Simulation summary

| Compound | Case | Functional | Remark | Result |
|---|---|---|---|---|
| interstitial H near the interface of amorphous HfO2 on amorphous Al2O3 | 0.3 Å into the amorphous Al2O3 from interface 2, bonded to 1 O at charge +1, bonded to 2 Hf at charge -1 | HISS | one site in one model; a metastable level in HSE06; not converged with the cell's size; the same calculation in HSE06 missed its lab check | trap energy E$_{T}$ − E$_{V}$ for the 0/-1 transition, with respect to the a-HfO$_{2}$ valence band 1.74 eV |
| near-interfacial V_O in an amorphous HfO$_{2}$/SiO$_{2}$ bilayer, both layers amorphous | 3.1 Å into the amorphous SiO2 from interface 1, at a site bonded to 2 Si | HISS | one site in one model; the same calculation in HSE06 missed its lab check | trap energy E$_{T}$ − E$_{V}$ for the +2/0 transition, with respect to the a-HfO$_{2}$ valence band 3.38 eV; trap energy E$_{T}$ − E$_{V}$ for the 0/-1 transition, with respect to the a-HfO$_{2}$ valence band 5.69 eV; trap energy E$_{T}$ − E$_{V}$ for the -1/-2 transition, with respect to the a-HfO$_{2}$ valence band 6.34 eV |